{"formula": "Ga₃In₂N₆Sc", "sg": "Cm, #8", "xc": "rSCAN", "remark": "doubtful: it includes the strain energy of another functional's geometry", "mixing energy relative to InGa₂N₃ and InSc₂N₃ in the Cm structure [meV atom⁻¹]": 23.28}